Computed values

[DFT (r2SCAN)] rutile SnO2 [P42/mnm], Hf on Sn's site, charge 0, atom: Sn with 6 O at 2.05 to 2.07 Å, 3.7 Å from the defect: Bader charge of Sn (ground state) = 2.58 e, change in the Bader charge of Sn (from the perfect crystal) = 0.00 e
[r2SCAN on r2SCAN+rVV10 geometries] bare (001) surface of C54-TiSi2, Sn atom (in C2H6NSn; bonded to N, and to Si of the surface) of reacted Sn(NMe2)4 (split into C2H6NSn (on Si and Ti), 2 × C2H6N (on Ti) and C2H6N (on Si)), adsorption density 0.64 nm⁻² (remark: the thin slab distorts; the surface is metastable, as it has a lower form; other products may be lower): Bader charge of Sn (ground state) = 0.85 e, Bader charge of Sn (with the core hole, counting its charge) = 0.84 e, adsorbate's gain of Bader electrons with the core hole (which overstates the charge transfer) = 0.94
[DFT (r2SCAN)] tetragonal stannous oxide, oxygen–tin divacancy, in the q = 0 charge state: Bader charge of Sn (mean over 2 atoms 3.9 Å from the defect's centre) = 1.31 e, Bader charge of Sn (mean over 3 atoms 4.7 Å from the defect's centre) = 1.32 e, Bader charge of O (one atom 4.8 Å from the defect's centre) = -1.32 e, Bader charge of O (one atom 5.1 Å from the defect's centre) = -1.31 e, Bader charge of Sn (one atom 5.3 Å from the defect's centre) = 1.30 e
[DFT (r2SCAN)] monoclinic HfO2 [P21/c], Si on Hf's site next to Sn on Hf's site, charge -2, atom: Sn with 7 O at 2.12 to 2.56 Å, part of the defect: Bader charge of Sn (ground state) = 1.52 e
[DFT (r2SCAN)] indium(III) nitride [P63mc], Sn solute atom at an N lattice site near the I1 SF on (0001), in the q = -1 charge state: Bader charge of Sn (on the site nearest the fault plane) = -0.56 e, distance from Sn to its nearest atom (on the site nearest the fault plane) = 2.583 Å, Bader charge of Sn (far from the fault) = -0.58 e, distance from Sn to its nearest atom (far from the fault) = 2.585 Å
[DFT (r2SCAN)] tantalum metal [Im-3m], Sn substituting for Ta at the unstable stacking fault for 1/2[1-11] slip on (110): Bader charge of Sn (on the site nearest the fault plane) = -0.84 e, distance from Sn to its nearest atom (on the site nearest the fault plane) = 2.896 Å, Bader charge of Sn (far from the fault) = -0.83 e, distance from Sn to its nearest atom (far from the fault) = 2.94 Å, relaxation volume (far from the fault) = 3.0 Å³
[DFT (r2SCAN)] β-Ga2O3 [C2/m], N on O's site next to Sn on Ga's site, charge 0, on the O site with 4 Ga at 1.87 to 2.07 Å and the Ga site with 6 O at 1.94 to 2.07 Å, atom: Sn with 5 O at 2.04 to 2.14 Å and 1 N at 2.06 Å, part of the defect: Bader charge of Sn (ground state) = 2.48 e
[DFT (r2SCAN)] indium gallium zinc oxide [P2/m], Zn-site Li paired with Ga-site Sn, Ga and Zn ordered in rows, charge 0, atom: Sn with 5 O at 1.97 to 2.08 Å, part of the defect: Bader charge of Sn (ground state) = 2.45 e
[r2SCAN on r2SCAN+rVV10 geometries] clean Si-Co-Si trilayer-terminated CoSi2(111), Sn atom (in C6H18N3Sn; bonded to 3 N, and to Co and 2 Si of the surface) of reacted Sn(NMe2)4 (split into C6H18N3Sn (on Co and Si) and C2H6N (on Si)), adsorption density 0.91 nm⁻² (remark: other products may be lower): Bader charge of Sn (ground state) = 1.37 e, Bader charge of Sn (with the core hole, counting its charge) = 1.34 e, adsorbate's gain of Bader electrons with the core hole (which overstates the charge transfer) = 0.93
[r2SCAN on r2SCAN+rVV10 geometries] Cl/Si(100)-(2×1) (1 ML, one Cl per dimer atom), Sn atom (in C4H12N2Sn; bonded to 2 N, and to 2 Cl of the surface) of reacted Sn(NMe2)4 (split into C4H12Cl2N2Sn (with Cl2 from the slab, with no bond to the surface) and 2 × C2H6N (on Si)), adsorption density 0.85 nm⁻² (remark: other products may be lower): Bader charge of Sn (ground state) = 2.05 e
[DFT (r2SCAN)] carbon [Fd-3m], Sn substituting for C at the (111) coherent twin boundary, in the q = 0 charge state: Bader charge of Sn (on the site nearest the fault plane) = 1.75 e, distance from Sn to its nearest atom (on the site nearest the fault plane) = 1.885 Å, Bader charge of Sn (far from the fault) = 1.77 e, distance from Sn to its nearest atom (far from the fault) = 1.882 Å, relaxation volume (far from the fault) = 17.1 Å³
[DFT (r2SCAN)] wolfram [Im-3m], Sn substituting for W at the unstable stacking fault for 1/2[11-1] slip on (112): Bader charge of Sn (on the site nearest the fault plane) = -0.10 e, distance from Sn to its nearest atom (on the site nearest the fault plane) = 2.75 Å, Bader charge of Sn (far from the fault) = -0.04 e, distance from Sn to its nearest atom (far from the fault) = 2.808 Å, relaxation volume (far from the fault) = 3.4 Å³